Computed values

* IrNi4 (space group I4/m): PET-OMat-S (machine-learned potential) volume 11.6 Å^3/atom
* CuLaNi4 (space group P-6m2), neutral vacant lanthanum site (Va_La), 36-atom cell, from the pure elements: r2SCAN formation energy 4.16 eV
* MgSe4SiTl2 (space group I-42m), (100) surface plane, 11.9 Å film: HSE06 computed direct band gap 1.546 eV
* In2La6NO (space group Fm-3m), neutral carbon interstitial (C_i), 40-atom cell: r2SCAN maximum atomic displacement in the host lattice 0.043 angstrom